Calculated properties

ScAl3N4 [Amm2], start: r²SCAN, carriers: electrons | G0W0 from r2SCAN, with spin-orbit coupling where it matters, averaged at 300 K, over all directions | mean electron mass by G0W0 0.61 mₑ
ordered K0.5Na1.5Ga2Se3 [No. 12], start: r²SCAN, carriers: electrons | G0W0 from r2SCAN, with spin-orbit coupling where it matters, averaged at 300 K, over all directions | mean electron mass by G0W0 0.25 mₑ